DFT results

Formula; Symmetry; Method; Result
MnNiRhIn; F-43m, #216; r2SCAN meta-GGA; "Drude plasma energy ħΩ_p 5.69 eV; rms band velocity at the Fermi level 8.26 ×10⁵ m/s; ρλ 13.5 ×10⁻¹⁶ Ω m²; spin polarisation of the current 84 %"
Ca3Ga3Al; C2/m, #12; r2SCAN meta-GGA; "Drude plasma energy ħΩ_p 2.74 eV; rms band velocity at the Fermi level 3.80 ×10⁵ m/s; ρλ 26.3 ×10⁻¹⁶ Ω m²; minimum plasma frequency 2.12 eV; maximum plasma frequency 3.50 eV; ρλ along the most favorable axis 17.1 ×10⁻¹⁶ Ω m²"
Yb3Pt4; R-3, #148; r2SCAN meta-GGA; "Drude plasma energy ħΩ_p 1.24 eV; rms band velocity at the Fermi level 0.68 ×10⁵ m/s; ρλ 31.5 ×10⁻¹⁶ Ω m²; minimum plasma frequency 1.11 eV; maximum plasma frequency 1.48 eV; ρλ along the most favorable axis 25.6 ×10⁻¹⁶ Ω m²"
HfPd6Sb; P4/mmm, #123; r2SCAN meta-GGA; "Drude plasma energy ħΩ_p 3.43 eV; rms band velocity at the Fermi level 3.88 ×10⁵ m/s; ρλ 18.1 ×10⁻¹⁶ Ω m²; minimum plasma frequency 2.63 eV; maximum plasma frequency 3.77 eV; ρλ along the most favorable axis 15.4 ×10⁻¹⁶ Ω m²"
Mo2GeB; P63/mmc, #194; r2SCAN meta-GGA; "Drude plasma energy ħΩ_p 4.72 eV; rms band velocity at the Fermi level 5.20 ×10⁵ m/s; ρλ 12.1 ×10⁻¹⁶ Ω m²; minimum plasma frequency 4.47 eV; maximum plasma frequency 5.19 eV; ρλ along the most favorable axis 11.5 ×10⁻¹⁶ Ω m²"
BaLa3Ru; Pmmm, #47; r2SCAN meta-GGA; "Drude plasma energy ħΩ_p 2.74 eV; rms band velocity at the Fermi level 3.16 ×10⁵ m/s; ρλ 22.5 ×10⁻¹⁶ Ω m²; minimum plasma frequency 2.18 eV; maximum plasma frequency 3.37 eV; ρλ along the most favorable axis 16.8 ×10⁻¹⁶ Ω m²"
Y2NiRhGa4; Amm2, #38; r2SCAN meta-GGA; "Drude plasma energy ħΩ_p 3.93 eV; rms band velocity at the Fermi level 4.54 ×10⁵ m/s; ρλ 15.7 ×10⁻¹⁶ Ω m²; minimum plasma frequency 2.93 eV; maximum plasma frequency 4.87 eV; ρλ along the most favorable axis 10.5 ×10⁻¹⁶ Ω m²"
V7Ru6B8; P6/m, #175; r2SCAN meta-GGA; "Drude plasma energy ħΩ_p 2.41 eV; rms band velocity at the Fermi level 2.45 ×10⁵ m/s; ρλ 22.8 ×10⁻¹⁶ Ω m²; minimum plasma frequency 1.54 eV; maximum plasma frequency 3.57 eV; ρλ along the most favorable axis 11.3 ×10⁻¹⁶ Ω m²"